Ag3TeF [R3]
functional: DFT (r2SCAN)
atomic volume: 21.5 Å³ per atom